First-principles data

[r2SCAN + T-matrix and Boltzmann transport] ZnInGaO4 in R3m, W on Ga's site, ordered model, charge +3, no free-carrier scattering, 1e20 defects/cm³ (remark: this method missed its lab check on dopants that give free carriers; the defect's scattering is probably a little low; the real, disordered material conducts heat much less well): mean defect-induced phonon scattering rate at 2 THz = 32 ns⁻¹